{"compound": "a-SiO2 (4.1 OH/nm²)", "system": "reaction O-H* + MoO2Cl2 → O-MoO2Cl* + HCl at a full inhibitor layer of pyridine (bound by pyridine → pyridine*; 2.1 per nm²), less one molecule per cell,, at a gas pressure of 10 Pa, in a 1.45 nm² simulation cell", "method": "transition-state theory on r²SCAN+rVV10", "remark": "not checked against measurements; one patch of a glass that a learned potential made; the slab has a lower form; with estimated vibrations", "Arrhenius activation energy of the reaction from the adsorbed state (400 °C) [eV]": 0.89, "log10 of the prefactor of the reaction from the adsorbed state in s⁻¹ (400 °C)": 13.2, "log10 of the rate constant of the reaction from the adsorbed state in s⁻¹ (400 °C)": 6.6, "log10 of the reverse rate constant in s⁻¹ (400 °C)": 12.1, "log10 of the reaction probability per collision (400 °C)": -3.6}
{"compound": "one Sn atom on a free-standing octahedral (1T) SnS2 monolayer missing one S atom from the upper face and a nearest S atom from the lower face", "method": "rev-vdW-DF2 on r²SCAN+rVV10 geometries", "remark": "not checked against measurements; a trap on the path costs more to leave", "barrier to pass through the sheet from where it lands [eV]": 1.08}
{"compound": "NiAl", "space_group": "Pm-3m", "system": "Ar trapped at a vacancy of Al", "method": "DFT (r2SCAN)", "remark": "not checked against measurements; the small cell strains the interstitial, raising its energy; the lone vacancy reconstructs, with one Ni atom moved from its own site to a site of Al", "log10 of the vacancies per host atom needed to trap half of the Ar (100 °C)": -73.8, "log10 of the vacancies per host atom needed to trap half of the Ar (400 °C)": -40.4, "log10 of the vacancies per host atom needed to trap half of the Ar (800 °C)": -24.9}
{"compound": "amorphous carbon-doped silicon oxide (SiCOH) with a methyl/Si molar ratio of two thirds (represented by Si27C18O45H54)", "system": "reaction Si-CH3 + H2O → Si-OH + CH4 of one molecule with one Si-CH3 bond, at one 1.83 Å Si–C linkage selected for a low-energy saddle point, target Si bonded to 3 O and 1 C, leaving C to 3 H and 1 Si, with Si–C–X angles of 111°, 111° and 111°", "method": "PBE0-D3(BJ) on r²SCAN+rVV10 geometries", "remark": "the same calculation in r2SCAN+rVV10 missed its lab check on reaction energies; the glass is a bond-switching model", "reaction energy (from the free gas and the empty glass, with the by-product removed to the gas, negative if favourable) [eV]": -1.04}